hybrid DFT (HSE06) predicts that the neutral La self-interstitial (Laᵢ) in Mg₃La₄Ag [No. 123] (pure-element reservoirs, 32-atom supercell) (remark: doubtful: it includes the strain energy of another functional's geometry) has a formation energy of 2.64 eV.

PBEsol+DMFT gives inverse Heusler Mn₂CoGe a largest lasting magnetic moment of any d shell in the paramagnetic regime of 2.792 μB and a largest unscreened (instantaneous) d-shell local moment of 3.112 μB.

DFT (r2SCAN) predicts that In₄GaP₂As₃ [No. 1] has a length of lattice vector a of 4.189 Å, a b-axis length of 5.926 Å and a c-axis lattice parameter of 11.13 Å.

hybrid DFT (HSE06) predicts that the (001) surface of scheelite-type LiBiF₄ (8.4 Å slab) has a valence band maximum below the vacuum level of 8.76 eV.

DFT (r2SCAN) predicts that Cu-site Mn (Mn(Cu)) in Sr₃Au₄Cu₂ [No. 12] (on 1 of 6 sublattice sites) has a length of lattice vector a of 11.41 Å, a b-axis length of 4.548 Å, a c-axis lattice parameter of 8.936 Å, a mean distance between the dopant and its 3 nearest neighbours of 2.581 Å and an atomic volume change ΔΩ/Ω_0 of 0.899 %.

DFT (PBEsol) predicts that O-site N (N(O)) in a sheet of Sr₂ZnO₂I₂ (on 1 of 8 sublattice sites) has a work function φ of 5.57 eV.

DFT (PBEsol) gives the (112̄0) surface of NiPt [No. 156] (8.0 Å slab) a net spin moment of 0.55 Bohr magnetons per atom.

DFT (r2SCAN) predicts that the (10-10) surface of PtAg5 [P-62m] (12.8 Å film) has a work function φ of 4.26 eV.